r2SCAN ΔSCF run on low-density amorphous InGaZnO₄ (4.75 g/cm³), O atom (neighbours Ga at 1.81 Å (which has 4 O), Zn at 2.03 Å (4 O), In at 2.12 Å (4 O); 3.02 Å from the defect) at an O vacancy holding one H (charge +1; as H on metal; the missing O was bonded to 1 In and 2 Ga; nearest metals In at 2.0 Å, Ga at 2.7 Å, Ga at 2.9 Å, Zn at 3.2 Å and Zn at 3.3 Å) (remark: not checked against measurements; a learned potential made the glass; includes a lasting rearrangement of the glass; without the cell's charged background, about 0.2 eV higher per unit of positive charge) finished: core-level O 1s binding-energy shift (relative to its element's mean in the defect-free film) = -0.29 eV